Calculated properties

Within r²SCAN+rVV10 with HSE06 band edges, Sr on Ag's site in Ag2HgI4 [P-42m] (in equilibrium with the phases into which the crystal would decompose) is found to have a formation energy in the +1 charge state with the Fermi level at the valence band maximum of 0.17 eV, a formation energy in the 0 charge state with the Fermi level at the valence band maximum of 1.32 eV and a formation energy in the -1 charge state with the Fermi level at the valence band maximum of 2.72 eV.
Mg on Ag's site in Ag2MgSnS4 [P-42m] (in the growth that favours it most) was studied in r²SCAN with HSE06 band edges (remark: further charges may be stable), where its defect formation energy with E_F halfway between the VBM and CBM equals 0.27 eV.
The (010) surface of K2Fe(SO4)F3 [Pbcn] (ending in 2 O over S, 2 O, 2 K, F and 2 F) was studied in r²SCAN+U, where its sphere-integrated magnetisation of the outermost iron atoms equals 4.01 μ_B.
The (001) surface of KSbS2 [C2/c] (ending in S over KSb) was studied in r²SCAN+rVV10, where its surface energy σ equals 0.26 J m-2.
Within r²SCAN with HSE06 band edges, Zr on Y's site in YAl7N8 [Cm] (in the growth that favours it most) (remark: further charges may be stable) is found to have a defect formation energy with E_F halfway between the VBM and CBM of -0.92 eV.
A neutral missing Ti atom in orthorhombic TiAsTe [Immm] (in the titanium-rich limit) was studied in r²SCAN, where its E_f (unrelaxed) equals 4.41 eV and its total moment difference (final − initial) equals 0.0 μ_B.
Within r²SCAN with HSE06 band edges, a Mo-on-N antisite in hexagonal MgMoN2 [P63/mmc] is found to have a (-1/-2) CTL above the VBM of 1.16 eV and a (-1/-2) CTL below the CBM of 0.08 eV.
Within r²SCAN+rVV10 with HSE06 band edges, N substituting for Te in cubic ordered Mg0.75Hg0.25Te [P-43m] (in the growth environment that most promotes this defect) is found to have a defect formation energy with E_F halfway between the VBM and CBM of 2.76 eV.
Ba substituting for Au in hexagonal CuAuGa2O4 [P-6m2] was studied in DD-RSH-CAM (remark: further charges may be stable), where its (+1/0) CTL above the VBM equals 1.83 eV and its (+1/0) CTL below the CBM equals 0.05 eV.
Within r²SCAN+U, a (100) slab of monoclinic FeIn3Ti2O10 [P21] (terminated by O over O and 2 O, from the bulk band edges) is found to have an ionization energy of 6.66 eV.
Within r²SCAN, a (0001) slab of hexagonal Ba5Ga2Al3Sn [P-6m2] (terminated by Ba over BaGa) is found to have an electron work function of 2.20 eV.
triclinic CuPtF6 [P-1] was studied in r²SCAN, where its d_NN(Cu–F) equals 1.89 Å and its d_NN(Pt–F) equals 1.92 Å.
A (001) slab of CrB-type LaGa [Cmcm] (terminated by LaGa over LaGa) was studied in r²SCAN, where its vertical relaxation of surface lanthanum (negative towards the centre of the slab) equals -0.05 Å and its vertical relaxation of surface gallium (negative towards the centre of the slab) equals -0.32 Å.
Within r²SCAN, a (113) slab of orthorhombic Cu2MgSiSe2S2 [Fmm2] (terminated by Cu over S, from the bulk band edges) is found to have an ionization energy of 5.19 eV.
A pair made of Sr substituting for Hf and Mg substituting for Hf in monoclinic hafnium(IV) oxide [P21/c] was studied in r²SCAN (remark: the host may rearrange around Mg_Hf–Sr_Hf(0)), where its metastable (0/-1) CTL above the VBM equals 0.41 eV.
Within r²SCAN+rVV10 with HSE06 band edges, a Si-on-Se antisite in orthorhombic CaAg2SiSe4 [I222] (remark: further charges may be stable) is found to have a number of unpaired spins in charge state -1 of 1 and a number of unpaired spins in charge state -2 of 0.00.
An isolated Zn impurity in L10 iron platinum was studied in r²SCAN (remark: it replaces Fe; with a chemical potential of -0.43 eV for the replaced atom), where its impurity solution energy relative to its pure element equals -0.86 eV.
A (20-1) slab of monoclinic CrTa2Se6 [C2/m] (terminated by 3 Se over CrTa2) was studied in r²SCAN+rVV10, where its electron work function equals 4.99 eV.
Within HSE, S substituting for O in monoclinic Pr2(HPO3)3·H2O [P21/c] (Wyckoff position 4e at (0.19, 0.67, 0.64)) (remark: 4f levels left out) is found to have a (+2/0) CTL above the VBM of 1.34 eV and a (+2/0) CTL below the CBM of 6.09 eV.
Within r²SCAN+rVV10 with HSE06 band edges, Ba substituting for Cs in monoclinic CsKZrS3 [C2/c] (remark: further charges may be stable) is found to have a 300 K emission peak width (FWHM) for capture of a VBM hole by the 0 charge state of 0.42 eV.
Eu on Sr's site in SrBe2N2 [I4/mcm] (in the growth that favours it most) was studied in r²SCAN with HSE06 band edges, where its defect formation energy with E_F halfway between the VBM and CBM equals -0.02 eV.
A (110) slab of fluorite-type PtSn2 (terminated by half a layer of PtSn2 over PtSn2) was studied in r²SCAN, where its surface energy σ equals 0.67 J m-2.
Within HSE, RbH2SBr [Pmma] is found to have a theoretical energy band gap of an isolated layer of 4.79 eV.
Within r²SCAN with HSE06 band edges, N substituting for O in α-Ga4GeO8 (4i position, fractional coordinates 0.11, 0, 0.7) is found to have a ZPL energy for hole capture by the -1 charge state of 2.69 eV, a d_FC (hole capture, initial charge state -1) of 1.01 eV, a mean energy of the phonons coupled to hole capture by a centre of charge -1 of 58 meV, a lower-bound Huang-Rhys factor for capture of a hole by the defect with charge -1 of 17.3, a crossing-point barrier for nonradiative multiphonon hole capture by the center in charge state -1 of 0.71 eV and an emission peak energy for radiative hole capture in charge state -1 of 1.69 eV.
Within r²SCAN, a (10-10) slab of aluminium orthophosphate-31 [R-3] (terminated by O (out of 4 O) over AlPO, O, 3 O (out of 4 O) and AlPO3, from the bulk band edges) is found to have a conduction band minimum below the vacuum level of 3.96 eV.
Within HSE, Ni on Te's site in In2TeSe4 [I4/m] (remark: further charges may be stable) is found to have a (0/-1) CTL above the VBM of 1.41 eV and a (0/-1) CTL below the CBM of 0.64 eV.
A (30-1) slab of monoclinic ordered ZnTe0.5Se0.5 [Cm] (terminated by ZnTeSe (out of Zn3Te2Se2) over Zn and, on the other side, terminated by Zn2TeSe (out of Zn3Te2Se2) over Zn) was studied in r²SCAN+rVV10, where its average surface energy equals 0.56 J m-2, its filled surface-state position with respect to the VB maximum equals 0.59 eV, its onset of empty surface states below the bulk CB edge equals 0.15 eV and its mean direction-averaged surface stress (tensile positive) equals 0.4 N/m.
A (010) slab of triclinic CeHf3O8 [P-1] (terminated by O over O and O) was studied in r²SCAN, where its surface energy σ equals 1.27 J m-2.
Within r²SCAN with HSE06 band edges, N on O's site in MgCdO2 [Cm] (site 2a at 0.31 0 0.46, in the growth that favours it most) is found to have a defect formation energy with E_F halfway between the VBM and CBM of 3.33 eV.
Within r²SCAN+rVV10 with HSE06 band edges, Ge vacancy in Hg2GeO4 [Fddd] (remark: further charges may be stable) is found to have a (-1/-2) CTL above the VBM of 2.13 eV and a (-1/-2) CTL below the CBM of 0.15 eV.
A Ba-on-Cu antisite in trigonal BaCu2GeS4 [P3121] was studied in r²SCAN with HSE06 band edges (remark: further charges may be stable), where its 300 K emission peak width (FWHM) for capture of a VBM hole by the -1 charge state equals 0.38 eV.
The (110) surface of Bi2Ir2O7 [Fd-3m] (ending in half a plane of BiIr over 2 O) was studied in r²SCAN, where its tensile surface stress τ averaged over in-plane directions equals -0.9 N/m.